Within MACE-MPA-0 (machine-learned potential), AgCs$_2$Cl (space group Cmcm, No. 63) is found to have a G$_{VRH}$ of 3.37 GPa, a Young's modulus E in the Hill approximation of 8.77 GPa, a ν$_H$ of 0.302, an aggregate compressional wave velocity V$_P$ of 1.813 km/s, a shear sound speed (polycrystalline) of 0.965 km/s and a Θ$_D$ (elastic) of 88.99 K.
Within PET-MAD-S 1.6 (machine-learned potential), AcCsCl$_4$ (space group Fd$\bar{3}$m, No. 227) is found to have a G$_{VRH}$ of 7.28 GPa, a Young's modulus E in the Hill approximation of 20.00 GPa, a C$_{11}$ of 40.35 GPa, a C$_{12}$ of 19.13 GPa, a C$_{44}$ of 5.64 GPa and a largest normal-mode wavenumber at the simulation cell's Brillouin-zone center of 218.7 cm-1.
OsRu$_2$Zn$_3$F$_{18}$ (space group P3, No. 143) was studied in SevenNet-0 (machine-learned potential), where its G$_{VRH}$ equals 14.01 GPa, its Young's modulus E in the Hill approximation equals 33.82 GPa, its C$_{11}$ equals 31.51 GPa, its C$_{12}$ equals 3.76 GPa, its C$_{13}$ equals 16.28 GPa and its C$_{33}$ equals 52.43 GPa.
cubic CaSiO$_3$ perovskite (space group Pm$\bar{3}$m, No. 221) was studied in rigid-ion Morse (force field), where its G$_{VRH}$ equals 116.5 GPa, its Young's modulus E in the Hill approximation equals 299.8 GPa, its C$_{11}$ equals 302.5 GPa, its C$_{12}$ equals 200.6 GPa, its C$_{44}$ equals 200.5 GPa and its ν$_H$ equals 0.287.
Within DFT-LDA, Mg$_2$SeI$_2$ (space group P$\bar{3}$m1, No. 164) is found to have a G$_{VRH}$ of 19.02 GPa, a Young's modulus E in the Hill approximation of 47.96 GPa, a C$_{11}$ of 76.60 GPa, a C$_{12}$ of 22.23 GPa, a C$_{13}$ of 15.43 GPa and a C$_{33}$ of 49.41 GPa.
Within PET-MAD-S 1.6 (machine-learned potential), Al$_2$Au$_2$MgBa (space group P$\bar{3}$m1, No. 164) is found to have a G$_{VRH}$ of 30.68 GPa, a Young's modulus E in the Hill approximation of 79.62 GPa, a C$_{11}$ of 132.3 GPa, a C$_{12}$ of 54.37 GPa, a C$_{13}$ of 31.11 GPa and a C$_{33}$ of 102.6 GPa.
IrSr$_2$Ba$_2$S$_6$ (space group R32, No. 155) was studied in MACE-MPA-0 (machine-learned potential), where its G$_{VRH}$ equals 14.97 GPa, its Young's modulus E in the Hill approximation equals 37.31 GPa, its largest normal-mode wavenumber at the simulation cell's Brillouin-zone center equals 297.5 cm-1, its excess enthalpy over a mechanical mixture of R$\bar{3}$c Ba$_4$IrS$_6$ and R$\bar{3}$c Sr$_4$IrS$_6$ equals 12.87 meV per atom, its ν$_H$ equals 0.246 and its aggregate compressional wave velocity V$_P$ equals 3.060 km/s.
Within PET-OMAD-S (machine-learned potential), Mo$_3$W$_4$Nb$_2$ (space group P$\bar{3}$m1, No. 164) is found to have a G$_{VRH}$ of 91.93 GPa, a Young's modulus E in the Hill approximation of 245.8 GPa, a C$_{11}$ of 369.6 GPa, a C$_{12}$ of 188.4 GPa, a C$_{13}$ of 194.3 GPa and a C$_{33}$ of 363.9 GPa.